Computed values

Sc3ZrSn2 in Cmmm, #65
functional: r²SCAN
nearest neighbours (Sc–Sn): 3.01 Å
nearest neighbours (Sc–Zr): 3.05 Å

Cs3Ru2Cl9 in P63/mmc, #194
functional: r2SCAN+rVV10
calculated band gap: 0.65 eV

CrRh4Pt4 in I4/mmm, #139
functional: r²SCAN
magnetisation: 0.039 T
spin polarisation at Fermi level: 17 %

SrMg2CrN4 in Pmn21, #31
functional: r²SCAN
distance to the next valence band: 0.04 eV

RaCrF6 in C2/m, #12
functional: r2SCAN+U
energy above hull: 0.0 meV/atom
density: 5.53 g/cm³
formation energy with spin-orbit coupling: -3.324 eV/atom

ZrAg2 in Cmcm
functional: r²SCAN
states at the Fermi level per eV per atom of its element (Zr 4d): 0.58
states at the Fermi level per eV per atom of its element (Ag 4d): 0.030

Ca6Zn5Sn in Immm
functional: r²SCAN
states at Fermi level with spin-orbit coupling: 0.51 per eV per atom

BaPd4As2 in Cmmm, #65
functional: r²SCAN
resistivity times mean free path along worst axis: 21.8 ×10⁻¹⁶ Ω m²

Sm4Mo4O11 in Pbam, #55
functional: HSE06
remark: In HSE06's run a moment on Mo fell from 1.31 to 0.00 μB. In many like cases that we examined, a state that kept its moment lay lower in HSE06, so this gap may be a higher state's, and far off; 4f levels left out
calculated least direct gap: 0.71 eV

Y2AgGa2 in P4/mbm, #127
functional: r²SCAN
colour CIELAB (L*): 74
colour CIELAB (a*): 8
colour CIELAB (b*): 6
colour CIELAB (C*): 10

C8H7Cl2N3S in P-1, #2
functional: r2SCAN+rVV10
electron mass (at 10° from [10−1]): 2.8 m_e
electron mass (at 18° from [111]): 2.9 m_e
electron mass (at 15° from b): 6.5 m_e

C12H6Cl2N4O5 in P-1
functional: r2SCAN + spin-orbit coupling
valence spin splitting: 0.00 meV
valence spin splitting coefficient α: 0.00 eV Å
conduction spin splitting: 0.00 meV
conduction spin splitting coefficient α: 0.00 eV Å

Ba8Sr in Cmcm
functional: r²SCAN
remark: metallic, and in good metals electrons carry most of the heat
bulk over shear modulus: 1.44
longitudinal sound speed: 2.27 km/s
transverse sound speed: 1.36 km/s
mean sound speed: 1.51 km/s
Debye temperature: 111 K
minimum lattice thermal conductivity: 0.17 W/(m K)

ordered CsMg0.5Zn0.5As in Ibam, #72
functional: r2SCAN+rVV10 shifted to the HSE06 gap
refractive index at 589 nm (along a): 3.31
refractive index at 589 nm (along b): 2.97
refractive index at 589 nm (along c): 3.35

Ba2Au3GaGe4 in P-4m2
functional: r²SCAN
states at the Fermi level: 0.39 per eV per atom

Nb3MoMn8 in P1, #1
functional: r²SCAN
states at the Fermi level per eV per atom of its element (Nb 4d): 0.89
states at the Fermi level per eV per atom of its element (Mo 4d): 0.89
states at the Fermi level per eV per atom of its element (Mn 3d): 0.56

C9H11N3O2S in Cc, #9
functional: r2SCAN+rVV10
mean electron mass: 5.60 electron masses

RhCu2Zn3 in Cmmm, #65
functional: r²SCAN
absorption of a small sphere in water (400 to 700 nm): 23 μm²/μm³
absorption of a small sphere in water (700 to 1350 nm): 3.8 μm²/μm³

AuCu3-type ThSn3 in Pm-3m
functional: r²SCAN
mean Bader charge (Th): 1.54 e
mean Bader charge (Sn): -0.51 e

ErSc2In3Se6 in C2/m, #12
functional: HSE06
remark: 4f levels left out
calculated least direct gap: 1.22 eV

Cs3In2I5Br2 in I4/mmm, #139
functional: r2SCAN+rVV10
daylight through a 10 nm film: 91 %
width of hyperbolic range: 0.51 eV
mean interband ε2 from 800 to 2500 nm: 0.96

Fe5Rh2Pt in I4/mmm, #139
functional: r²SCAN
sizes of spin moments (with spin-orbit coupling, Rh): 1.07 μB
sizes of spin moments (with spin-orbit coupling, Pt): 0.58 μB
net spin moment (with spin-orbit coupling): 18.15 μB per formula unit

KAu3Sn3 in Pmmn, #59
functional: r²SCAN
elastic constant (C44): 20.5 GPa
elastic constant (C55): 18.1 GPa
elastic constant (C66): 30.8 GPa

Ca3MnN4 in Pmn21, #31
functional: HSE06
calculated least direct gap: 1.56 eV